Calculated properties

Sr0.214Ba1.786In2O5 in Ima2, randomly substituted solid solution / HSE06 / calculated energy gap including spin-orbit interaction 2.21 eV / calculated E_g (direct) 2.21 eV / calculated bowing constant of the band gap -0.11 eV